| formula | system | functional | remark | adiabatic electron affinity (the anion is in loosely held pieces) [eV] | anion vertical detachment energy (the anion is in loosely held pieces) [eV] |
|---|---|---|---|---|---|
| gaseous In(NMe3) | name: (trimethylamine)indium | CCSD(T)//ωB97X-D3(BJ) | not checked against measurements | 0.04 | 0.40 |